With LAK on r²SCAN geometries, we obtain for a Ga atom (bonded to 5 O; 2.60 Å from the defect) at an O vacancy (charge +2; the missing O was bonded to 1 In and 3 Ga; nearest metals In at 2.0 Å, Ga at 2.3 Å, Ga at 2.3 Å, Ga at 2.6 Å and Ga at 3.4 Å) in amorphous In-Ga-Zn oxide (In:Ga:Zn = 1:2:1) (remark: such values missed their lab check; a learned potential made the glass; includes a lasting rearrangement of the glass) a C_Q(⁷¹Ga) of 19.2 MHz.

With LAK on r²SCAN geometries, we obtain for a Ga atom (bonded to 5 O at 1.87 to 2.25 Å) in amorphous In-Ga-O with In:Ga = 2:1 (defect-free, quenched sample 3) (remark: such values missed their lab check; a learned potential made the glass) a C_Q(⁷¹Ga) of 15.7 MHz.